Calculations on a (100)-oriented surface of ZnCdMg30O32 (P4/mmm) (terminated by Mg8O8 over Mg8O8 and Mg8O8, from the bulk band edges) with r2SCAN yield a CBM depth below vacuum of 0.39 eV.
Calculations on a random mixed crystal of SnTe0.5Se0.5 (Pnma) with HSE06 yield a calculated band gap E_g of 0.90 eV.
Calculations on the (010) surface of Ca2Ta2O7 (C2/m) (ending in Ca over 2 O) with r2SCAN yield a height of occupied surface states above the valence-band maximum (VBM) of 0.17 eV and an average surface stress (f_xx + f_yy)/2 (positive in tension) of 0.2 N/m.
With r²SCAN with HSE06 band edges, we obtain for a missing lithium atom in MgLi2Si (P-43m) (crystallographic site 1a located at 0, 0, 0) (remark: Its formation energy is below zero at every Fermi level, so either the crystal takes up this defect in bulk, or a competing phase that would limit it isn't listed) an ε(0/1−) − E_v of 0.01 eV and an E_c − ε(0/1−) of 0.49 eV.
Calculations on interstitial H in CdAlSbTe (R3m) (in the growth that favours it most) with r²SCAN+rVV10 with HSE06 band edges yield a formation energy E_f of the defect with charge +1 for a Fermi level at the top of the valence band of 0.99 eV and a formation energy E_f of the defect with charge -1 for a Fermi level at the top of the valence band of 2.72 eV.
Calculations on a missing selenium atom in CdAg2SiSe4 (I-42m) with r²SCAN+rVV10 with HSE06 band edges yield a 0–0 transition energy for electron capture starting from charge state +2 of 0.74 eV, a Franck–Condon shift for electron capture at charge +2 of 0.79 eV, a mean phonon energy ħω for electron capture at q = +2 of 6 meV, a S (Huang–Rhys, lower bound) for e⁻ capture at q = +2 of 123.9 and a classical barrier height E_b for radiationless electron capture at defect charge +2 of 0.00 eV.
Calculations on a missing selenium atom in Ga2Cu2SeS3 (C2) with HSE06 (remark: further charges may be stable) yield an ε(2+/0) − E_v of 0.19 eV, an E_c − ε(2+/0) of 1.75 eV, an ε(0/2−) − E_v of 1.64 eV and an E_c − ε(0/2−) of 0.30 eV.
With r2SCAN, we obtain for a (001)-oriented surface of Mo2Zn3O9 (P21/m) (terminated by O over O and Mo, from the bulk band edges) a CBM depth below vacuum of 4.83 eV.
With r²SCAN with HSE06 band edges, we obtain for lanthanum at the yttrium position in cubic yttrium(III) oxide (8a (0, 0, 0), allowed μ_i giving the lowest defect ΔH_f) a defect formation enthalpy with the Fermi energy at midgap of 0.28 eV.
Calculations on a (100)-oriented surface of ZrSe2S (P21/m) (terminated by Se over Zr) with r²SCAN+rVV10 yield a height of occupied surface states above the valence-band maximum (VBM) of 0.20 eV and an average surface stress (f_xx + f_yy)/2 (positive in tension) of 0.0 N/m.
Calculations on a (001)-oriented surface of Sr5As4 (Cmce) (terminated by 2 Sr over As) with r²SCAN+rVV10 yield an average surface stress (f_xx + f_yy)/2 (positive in tension) of 0.1 N/m.
Calculations on a (11-20)-oriented surface of GaSrSbO (P63mc) (terminated by GaSrSbO over GaSrSbO) with r2SCAN yield an average surface stress (f_xx + f_yy)/2 (positive in tension) of -0.3 N/m.